Simulation summary

* Ti3Ge [P-62m]: r2SCAN maximum magnetic moment on an individual atom 0.85 μ_B, saturation magnetic polarisation J_s 0.00 T, magnitude of the spin polarization at the Fermi level 0.0 %, energy of the lowest non-ferromagnetic order relative to the ferromagnetic state -38 meV per magnetic atom
* K2HfCl6 [P2_1/c]: r2SCAN+rVV10 enthalpy of formation -2.3 eV/atom; vs lab value: K2HfCl6 (Fm-3m): formation enthalpy -1957 kJ/mol (298 K)
* InAlO3 [R3c], N on O's site: the study of a defect (r2SCAN, against HSE06's band edges) defect formation enthalpy at mid-gap E_F under the growth conditions most favourable to the defect 3.07 eV
* NdNiRuAs2 [P4/nmm]: r2SCAN (remark: 4f moments left out) magnetization M 0.0 μB per atom
* GaAs: GaAs with 3 As removed, in charge state −1, structure c8ab58: PBEsol E − E_start -0.86 eV
* perovskite KZnF3 [Pm-3m]: r2SCAN+rVV10 calculated smallest direct gap 6.69 eV
* LiBiO3 [C2/m]: HSE06 calculated band gap 2.5 eV; vs lab value: LiBiO3 (Pccn): band gap 1.63 eV
* Li3TcO5 [Pc]: r2SCAN+rVV10 magnetization M 0.0 μB per atom
* PaIn3 (1 1 1) [Pm-3m]: r2SCAN+rVV10 work function Φ 3.9 eV
* ZrCoP [Pnma]: r2SCAN calculated band gap 0.0 eV
* YZr3N5 [Cm], compare: mixture: LDA V_0 (LDA) 13.37 Å³ per atom, LDA formation energy -1.913 eV/atom
* Ga2TeSe [R3m]: rev-vdW-DF2 mean atomic volume 28 Å³ per atom